DFT results

formula	symmetry	theory	reflectivity for light of wavelength 450 nm [%]	reflectivity for light of wavelength 550 nm [%]	reflectivity for light of wavelength 633 nm [%]	reflectivity for light of wavelength 650 nm [%]
Mg2Pt4Zn3	C2/m	r2SCAN meta-GGA	53	59	61	60